crystal	symmetry	system	method	remark	result
InSiTe3	No. 162	Cd dopant on an In site (Cd_In), site fraction 1/6	HSE06+D3(BJ)	-	calculated largest eigenvalue gap in the neighborhood of the Fermi level 0.852 eV; calculated HOMO-LUMO energy gap ΔEHL 0.000 eV
Y3Rh2AuIn3	P-62m	Cd substituting for In, 16.7% Cd	DFT-r2SCAN	-	ΔV_atom/V_atom -0.165 %
NbW2Mo2S10	No. 8	sheet, thickness of 2 layers	DFT (LDA)	-	E_vac − EF 6.11 eV
Cu2InAlS2Se2(100) surface	No. 5	slab thickness = 13.8 Å	vdW-DF3-opt2	-	E_vac − E_CBM 4.06 eV
CsMo3Te3(0001) surface	No. 176	slab thickness = 11.4 Å	DFT-r2SCAN	-	nearest-neighbor distance averaged over all atoms 2.859 Å; film thickness measured between the outermost atomic centers 9.505 Å; minimum nearest-neighbour distance 2.458 Å
AgInHfS3(110) surface	No. 63	slab thickness = 10.5 Å	DFT-PBEsol	-	surface energy 0.53 J m-2
UPd2Al3	No. 191	neutral U vacancy defect (v_U), 36-atom host supercell	DFT-PBEsol	not the ground state	near-Fermi-level density of states (DOS, window half-width ≈ 0.4 eV) 1.240 states/eV per atom; spin polarization P close to the Fermi level 56.83 %; cell spin magnetic moment 11.37 μ_B; highest spin magnetic moment among all atomic sites 2.045 μ_B
PbCd2ZnSe4	No. 8	-	DFT-HSE06	-	calculated lowest direct bandgap 1.940 eV
HfPdAgIn	No. 216	Cd dopant on an In site (Cd_In), site fraction 1/8	r²SCAN+SOC	doubtful	substitution energy E_sub 0.38 eV
Sc4Rh2Ga	No. 166	-	DFT-PBEsol	-	ΔHf -0.70 eV per atom
Fe10B4GaGe	No. 97	-	DFT-r2SCAN	-	density ρ 7.510 g/cc; nearest-neighbor distance averaged over all atoms 2.121 Å; unit cell dimension a 5.604 Å; lattice parameter c 10.48 Å; mean interatomic distance between gallium and its 10 nearest neighbouring atoms 2.459 Å; mean interatomic distance between germanium and its 10 nearest neighbouring atoms 2.454 Å
Hf4TaC3N2	No. 8	-	DFT-r2SCAN	-	unit cell dimension a 10.71 Å; unit-cell parameter b 3.225 Å; lattice parameter c 7.906 Å